the gas-phase reaction PdCp(allyl) + HF → PdCpF + propene was studied in PBE0-D3(BJ), where its transition-state imaginary wavenumber (magnitude) equals 978 cm⁻¹, its transition-state F-H bond length (bond being broken) equals 1.140 Å, its transition-state Pd-C bond length (bond being broken) equals 3.308 Å, its internuclear distance of the partially formed C-H bond in the activated complex equals 1.399 Å and its internuclear distance of the partially formed Pd-F bond in the activated complex equals 2.107 Å. Within r2SCAN-D4//ωB97X-D3(BJ), the gas-phase dissociative ionization e⁻ + InCl2(OMe) → InCl2⁺ + OCH3 + 2 e⁻ (remark: not checked against measurements) is found to have a minimum energy thermochemically required for the reaction at 0 K of 10.87 eV. Within transition-state theory on RPBE//r2SCAN+rVV10, the reaction CH3* + H* → CH4(g) (recombinative desorption) at the two atoms of one dimer (Si-CH3 and Ge-H) on Si(001)-(2×1):H surface, apart from the reacting sites (A = 2.36 nm² per surface cell) (remark: r2SCAN+rVV10 missed its lab check on barriers; a higher saddle may lie on the way; other bonds change too; the surface rearranged as it relaxed) is found to have a log k (base 10, s⁻¹), 400 °C of -4.0, a log k (base 10, s⁻¹), 600 °C of 0.0, a log k (base 10, s⁻¹), 800 °C of 2.5 and a log k (base 10, s⁻¹), 1000 °C of 4.3. Within ωB97M-V//ωB97X-D3(BJ), the gas-phase reaction e + ZrClBr2 → ZrClBr + Br⁺ + 2e (remark: not checked against measurements) is found to have a minimum energy thermochemically required for the reaction at 0 K of 16.21 eV. The O_i–C_Al complex in α-Al2O3 (charge +2, C1 symmetry, atom: the defect's O, with 1 O and 1 C as neighbours) was studied in r2SCAN, where its on-site force constant along the stiffest axis (all other atoms fixed) equals 38.4 eV/Å², its on-site force constant along the intermediate principal axis (all other atoms fixed) equals 28.8 eV/Å² and its on-site IFC (softest axis, other atoms fixed) equals 7.71 eV/Å². Sb on Al's site in InAl7N8 [Cm] (an ordered alloy, on the 2a site with 4 N neighbours at a mean 1.91 Å) was studied in HSE06 (remark: a charge may not be stable), where its no-phonon line energy for hole trapping by the defect in charge state +1 equals 2.76 eV, its d_FC (hole capture, initial charge state +1) equals 1.08 eV, its mean phonon energy of the q → q + 1 hole-capture transition with q = +1 equals 71 meV, its Huang–Rhys factor (lower bound) for hole capture in the +1 charge state equals 15.2, its classical barrier height E_b for nonradiative h⁺ capture at q = +1 equals 0.65 eV and its free-to-bound emission peak (radiative hole capture, initial q = +1) equals 1.67 eV. Within LAK on r2SCAN geometries, a Zn atom (bonded to 5 O; 2.53 Å from the defect) at interstitial H (charge -1; as a hydroxyl; nearest metals Zn at 2.5 Å, Ga at 2.8 Å, In at 2.9 Å, Zn at 3.0 Å and Ga at 3.1 Å) in a-InGaZnO4 model prepared by cooling at 270 K/ps (remark: such values missed their lab check; a learned potential made the glass; metals trap two of the electrons, and in HSE06 such forms are almost never as stable as charge +1; includes a lasting rearrangement of the glass) is found to have a ⁶⁷Zn quadrupole coupling constant (C_Q) of 23.4 MHz. gaseous FeCl(CO)3 (name: tricarbonylchloroiron) was studied in binary-encounter-Bethe (BEB) theory on Hartree-Fock orbitals with an ωB97M-V threshold (remark: not checked against measurements; Hartree-Fock's electronic state may differ from DFT's; a ground state's spin is unsure), where its maximum of the total ionization cross section σ_ion(E) for electron collisions equals 13.4 Å² and its incident electron energy at maximum ionization cross section equals 96 eV. Within r2SCAN, orthorhombic Ca2Ag7 [Cmcm] (relaxed using the r2SCAN functional, b the shortest axis and c the longest) is found to have a Sharvin conductance per unit area through the (111) plane of 0.435 ×10¹⁵ S/m². The reaction AsH3(g) + H* → AsH2* + H2(g) (exchange with a surface group; the two bonds swap partners) at a surface Ge atom on Ge(110) surface covered with adsorbed hydrogen (A = 1.36 nm² per surface cell) was studied in rev-vdW-DF2//r2SCAN+rVV10 (remark: not checked against measurements), where its forward reaction barrier from the adsorbed state equals 1.67 eV, its TS energy vs. separated reactants equals 1.53 eV, its E_a,rev (from adsorbed products) equals 2.09 eV and its maximum uphill energy along the full pathway through desorption, from any state to any later one equals 1.67 eV. A Zn atom (neighbours O at 1.85, 1.90 and 1.95 Å; nearest metal Zn at 3.03 Å; 2.69 Å from the defect) at an O vacancy (charge +2; the missing O was bonded to 2 In, 1 Ga and 1 Zn; nearest metals Ga at 2.1 Å, In at 2.4 Å, In at 2.5 Å, Zn at 2.7 Å and In at 3.0 Å) in amorphous InGaZnO_x (In/Ga/Zn molar ratio 4/2/3) was studied in r2SCAN (remark: such values missed their lab check; a learned potential made the glass), where its ⁶⁷Zn quadrupole coupling constant (C_Q) equals 54.3 MHz and its η (EFG) equals 0.36. surface decomposition of SiF2* to SiF* + F* on the Si termination of CoSi2(111) was studied in optB88-vdW//rev-vdW-DF2 (remark: not checked against measurements), where its energy of reaction with all species adsorbed separately equals 0.40 eV. Within transition-state theory with Eckart tunneling on ωB97M-V//ωB97X-D3(BJ), the gas-phase addition of CH3OH to CrO2Cl2 to form CrO(CH3O)(OH)Cl2 (remark: not checked against measurements; may be far slower at low pressure) is found to have a log10(k_∞/cm³ molecule⁻¹ s⁻¹) at 100 °C of -33.5, a log10(k_∞/cm³ molecule⁻¹ s⁻¹) at 200 °C of -29.6, a log10(k_∞/cm³ molecule⁻¹ s⁻¹) at 300 °C of -26.9 and a log10(k_∞/cm³ molecule⁻¹ s⁻¹) at 400 °C of -25.0. Within r2SCAN+rVV10, monoclinic (P21/c) Hf0.5Zr0.5O2 with Si on 6.25% of the cation sites and uncompensated vacancies on 3.12% of the O sites (stress-free, one quasi-random Hf15Zr15Si2O62 cell) is found to have a mean BEC of Si of 3.24 e, a mean BEC of Hf of 5.21 e, a mean BEC of Zr of 5.17 e and a mean BEC of O of -2.62 e. the gas-phase dissociative electron attachment e⁻ + SiMe3(OMe) → SiMe3 + OCH3⁻ was studied in PBE0-D3(BJ)//ωB97X-D3(BJ) (remark: not checked against measurements), where its minimum energy thermochemically required for the reaction at 0 K equals 3.36 eV. The Ru_Sr defect in cubic SrTiO3 [Pm-3m] was studied in HSE06 (remark: a further charge may be stable), where its highest stable charge state equals 4 e. the gas-phase dissociative ionization e⁻ + Zr(tBu)Cl3 → Zr(tBu)Cl2⁺ + Cl + 2 e⁻ was studied in r2SCAN-D4//ωB97X-D3(BJ) (remark: not checked against measurements), where its minimum energy thermochemically required for the reaction at 0 K equals 11.60 eV. Within PBE0-D3(BJ)//ωB97X-D3(BJ), the gas-phase reaction e + SnF4(NH3) → SnF3(NH3) + F⁺ + 2e (remark: not checked against measurements) is found to have a minimum energy thermochemically required for the reaction at 0 K of 22.04 eV. Within r2SCAN, Al-site Mo at the symmetric tilt grain boundary with (101) boundary plane and [010] tilt axis in θ-CuAl2 (substituted for the most compressed Al atom, one solute atom per 0.92 nm² of grain boundary) (remark: not checked against measurements; a lower structure of the clean boundary exists) is found to have an impurity segregation energy with respect to a substitutional lattice site in bulk CuAl2 (negative if bound) of 0.39 eV. Within B2GP-PLYP-D3(BJ)//ωB97X-D3(BJ), the gas-phase dissociation SiH2(NCMe) → SiH2 + MeCN (NCMe: acetonitrile) (remark: not checked against measurements) is found to have a bond dissociation energy at 0 K of 0.91 eV. Within RPBE//rev-vdW-DF2, the reaction AlH2Cl* → AlH2* + Cl* on Al/Ir-terminated IrAl(110) is found to have a saddle-point energy with respect to the gaseous reactant of -2.02 eV. the dissociation of adsorbed SiH(CH3)3 into adsorbed Si(CH3)3 and H on Mo(110) was studied in RPBE//rev-vdW-DF2 (remark: the path may rise further; it probably has a faster way to split; only an estimate, as no saddle converged; the reactant is unbound in this method, so this means little), where its activation energy (E_a) relative to the adsorbed reactant state equals 0.32 eV. Within r2SCAN+rVV10, a C atom (in C2H5; bonded to 3 H and C, and to Ru of the surface; one of 2 alike) of reacted GaEt3 (split into C2H5Ga (on Al and Ru) and 2 × C2H5 (on Ru)) on clean (110) surface of RuAl (θ = 1.00 nm⁻²) (remark: other products may be lower) is found to have a minimum bond distance r_min(C–H) of 1.09 Å, a length of the longest carbon–hydrogen bond of 1.19 Å, a C–C bond length of 1.50 Å, a C–Ru bond length to the surface of 2.35 Å and a vertical position with respect to the top non-H surface atom prior to adsorption of 2.5 Å. A Zn atom (bonded to 4 O at 1.94 to 2.00 Å) in amorphous InGaZnO_x (In/Ga/Zn molar ratio 1/1/4) (defect-free, melt-quenched sample 1) was studied in HSE06 on r2SCAN geometries (remark: such values missed their lab check; a learned potential made the glass), where its ⁶⁷Zn quadrupole coupling constant (C_Q) equals 10.6 MHz. The (110) surface of In [I4/mmm] (body-centred tetragonal structure, 16.0 Å slab, relaxed in the 1×1 cell, cut between atomic planes 2.28 Å apart, for the In atom 2.31 Å below the outermost atom) was studied in r2SCAN (remark: in r2SCAN the structure is unstable, or nearly so, even before it's strained), where its out-of-plane displacement Δz from the bulk site (positive outward) equals -0.08 Å, its lateral atomic relaxation from the bulk-truncated position equals 0.00 Å, its net Bader charge equals -0.08 e and its minimum In-In distance equals 3.179 Å. Within RPBE, the Σ7 (321)[-111] symmetric tilt grain boundary in bcc W (0 K tensile test along the GB normal without lateral cell relaxation, 450 eV cutoff, 60-site bicrystal with a minimum width of 5.5 Å and a boundary every 13 Å) (remark: not checked against measurements; usually a few % past an instability) is found to have an ideal tensile strength (maximum normal stress) of 28.9 GPa. Within rev-vdW-DF2, the elementary reaction SiI* → I* + Si* on the Si-terminated (011) surface of PtSi in the b < a < c axis setting (remark: this method missed its lab check) is found to have an activation energy (E_a) relative to the adsorbed reactant state of 0.06 eV. the gas-phase reaction CoCl(CO)4 → Co(CO)4 + Cl was studied in a collision-limit estimate on CCSD(T)//PBE0-D3(BJ) (remark: not checked against measurements; a ground state's spin is unsure; a large T1 diagnostic), where its common logarithm of an upper bound on the high-pressure-limit rate constant in s⁻¹ at 200 °C equals -10.0, its common logarithm of an upper bound on the high-pressure-limit rate constant in s⁻¹ at 300 °C equals -5.2 and its common logarithm of an upper bound on the high-pressure-limit rate constant in s⁻¹ at 400 °C equals -1.9. Within transition-state theory on r2SCAN+rVV10, the reaction O-H* + MoOCl4 → O-MoOCl3* + HCl at a full inhibitor layer of (dimethylamino)trimethylsilane (bound by SiMe3(NMe2) + H* → SiC3H9* + C2H7N; 2.8 per nm²) on a-SiO2 slab with 4.1 surface OH per nm² (1.45 nm² periodic slab, gas held at 10 Pa) (remark: not checked against measurements; one patch of a glass that a learned potential made; the slab has a lower form; with estimated vibrations) is found to have an Arrhenius activation energy of the reaction from the adsorbed state at 400 °C of 2.10 eV, a log10 A (s⁻¹), reaction from the adsorbed state, 400 °C of 11.7, a log10(k/s⁻¹) from the adsorbed state at 400 °C of -4.0, a log10 of the rate constant of the reverse reaction in s⁻¹ at 400 °C of 3.0 and a lg of the reactive collision probability at the surface at 400 °C of -18.0. Within RPBE, the Ge_Si defect in orthorhombic TiSi2 [Cmcm] (Si 4c site with nearest-neighbor Si at 2.51 Å) (remark: not checked against measurements) is found to have a relative formation energy of Ge (most stable site = 0) under extreme Ti-rich conditions, at which a native defect forms at no energy cost of 0.02 eV, a relative formation energy of Ge (most stable site = 0) under extreme Si-rich conditions, at which a native defect forms at no energy cost of 0.02 eV and a formation energy above that of the most favorable Ge site, for chemical potentials at the middle of their allowed range of 0.02 eV. Within r2SCAN, an O atom (bonded to 1 Ga and 3 Zn at 1.92 to 2.11 Å) in amorphous In-Ga-Zn oxide (In:Ga:Zn = 1:3:6) (defect-free, quenched sample 2) (remark: such values missed their lab check; a learned potential made the glass) is found to have a C_Q(¹⁷O) of 3.43 MHz and a η (EFG) of 0.74. Within r2SCAN+rVV10, the etch step (*Si)GeHCl2 + HF(g) + H2O(g) → *SiH + GeHCl2F(g) + H2O(g) (HF breaking the last Ge-Si back bond, with H2O as the proton's relay) on Si(111) with a monolayer of H (one on each outermost Si atom) (simulation cell of 1.15 nm²) (remark: its k-points omit Γ, so the gap may be too wide) is found to have a HOMO level of the slab before the etch step (E_vac = 0) of -5.54 eV, a slab conduction band minimum (CBM) including surface states, relative to vacuum, before reaction of -4.11 eV and a highest occupied energy level of the slab relative to vacuum after the reaction step and removal of any gaseous product of -5.05 eV.